Simulation summary

1. AlMoYC (C2/c, #15), compare: mixture: BEEF-vdW DFT formation energy E<sub>form</sub> (BEEF-vdW) -0.402 eV atom⁻¹, BEEF-vdW ensemble spread in E<sub>form</sub> 0.107 eV atom⁻¹, spread in the energy relative to the mixture of competing phases 15 meV per atom, fraction of the ensemble in which it is lower in energy than the mixture of competing phases 27 %
2. Ti2TaN2 (C2/m), compare: mixture: BEEF-vdW DFT formation energy E<sub>form</sub> (BEEF-vdW) -1.320 eV atom⁻¹, BEEF-vdW ensemble spread in E<sub>form</sub> 0.179 eV atom⁻¹, spread in the energy relative to the mixture of competing phases 3 meV per atom, fraction of the ensemble in which it is lower in energy than the mixture of competing phases 0.00 %